DFT results

first transition state in the aqueous cleavage of the Ti-N bond of Ti(NH2)3-NHTi(NH2)3 (a cluster model of a nitrogen-rich nitride of Ti) by H2O2 (keeping its O-O bond), 3 further explicit waters, etchant at 1 mol/L, a path on which the metal first binds the new group; at this point: Ti-O forms by ωB97M-V/SMD//B3LYP-D4 -> WBI of the Ti–N bond to the leaving group 0.47, net atomic charge of the titanium centre from intrinsic atomic orbitals 1.28 e, IAO charge on the leaving N -0.93 e, Wiberg bond order of the Ti–O bond being formed 0.04